Computed values

monoclinic Al8Ag8SeS15 (space group C2); r2SCAN meta-GGA; magnetic moment: 0.00 μB per atom
monoclinic Al13Co4 (space group C2/m); r2SCAN meta-GGA; magnetic moment: 0.00 μB per atom